- SiGe (F-43m) with Mg on 6.25% of the Si sites (1.5×10²¹ cm⁻³), ordered alloy, periodic array of neutral dopants, at the undoped r2SCAN lattice, no spin-orbit coupling: LAK on r²SCAN geometries (remark: not checked against measurements) cell volume times rms matrix element of the dopant potential between valence states separated by 0.80 Å⁻¹ and lying 0.36 eV from the band edge 220 eV Å³
- heavily In-doped Si3Ge (P-4m2) with 0.521% substitution on the Si sublattice (1.9×10²⁰ cm⁻³), ordered alloy, periodic neutral dopants, 2Si+2Ge neighbor site, undoped r2SCAN lattice parameters, site sym. mm2, w/o SOC: LAK on r²SCAN geometries (remark: not checked against measurements; another form is close in energy, and other methods may prefer it) cell volume times rms matrix element of the dopant potential between valence states separated by 0.40 Å⁻¹ and lying 0.08 eV from the band edge 420 eV Å³
- GaAlAs2 (P-4m2) with Mg on 6.25% of the Al sites (6.8×10²⁰ cm⁻³), ordered alloy, periodic array of neutral dopants, at the undoped r2SCAN lattice, no spin-orbit coupling: r2SCAN (remark: not checked against measurements) cell volume times rms matrix element of the dopant potential between valence states separated by 0.55 Å⁻¹ and lying 0.21 eV from the band edge 2 eV Å³
- 4H-SiC (P63mc) with Tl on 2.78% of the C sites (1.3×10²¹ cm⁻³), periodic array of neutral dopants, site beside 4 Si (hexagonal), at the undoped r2SCAN lattice, site symmetry 3m, no spin-orbit coupling: r2SCAN (remark: not checked against measurements; another form is close in energy, and other methods may prefer it) cell volume times rms matrix element of the dopant potential between valence states separated by 0.79 Å⁻¹ and lying 0.27 eV from the band edge 81 eV Å³
- cubic BN (F-43m) with a 1.56% Be fraction on the B sublattice (1.3×10²¹ cm⁻³), periodic dopants in charge state q = 0, undoped lattice parameters from r2SCAN, w/o SOC: TASK on r²SCAN geometries (remark: not checked against measurements) cell volume times rms matrix element of the dopant potential between valence states separated by 0.75 Å⁻¹ and lying 0.30 eV from the band edge 13 eV Å³
- bulk SiGe (F-43m) in which 1.56% of the germanium sites are occupied by beryllium (impurity density 3.7×10²⁰ cm⁻³), ordered alloy, neutral dopants in a periodic supercell, undoped r2SCAN lattice parameters, without SOC: LAK on r²SCAN geometries (remark: not checked against measurements) cell volume times rms matrix element of the dopant potential between valence states separated by 0.49 Å⁻¹ and lying 0.26 eV from the band edge 70 eV Å³
- GaAlAs2 (P-4m2) with Be on 6.25% of the Ga sites (6.8×10²⁰ cm⁻³), ordered alloy, periodic array of neutral dopants, at the undoped r2SCAN lattice, no spin-orbit coupling: LAK on r²SCAN geometries (remark: not checked against measurements) cell volume times rms matrix element of the dopant potential between valence states separated by 0.55 Å⁻¹ and lying 0.21 eV from the band edge 15 eV Å³
- GaAlAs2 (P-4m2) with Mg on 12.5% of the Al sites (1.4×10²¹ cm⁻³), ordered alloy, periodic array of neutral dopants, at the undoped r2SCAN lattice, no spin-orbit coupling: LAK on r²SCAN geometries (remark: not checked against measurements) cell volume times rms matrix element of the dopant potential between valence states separated by 0.78 Å⁻¹ and lying 0.23 eV from the band edge 69 eV Å³
- bulk AlP (F-43m) in which 3.12% of the aluminum sites are occupied by magnesium (impurity density 7.6×10²⁰ cm⁻³), periodic dopants in charge state q = 0, undoped lattice parameters from r2SCAN, w/o SOC: HSE06 on r²SCAN geometries (remark: not checked against measurements) cell volume times rms matrix element of the dopant potential between valence states separated by 0.57 Å⁻¹ and lying 0.15 eV from the band edge 64 eV Å³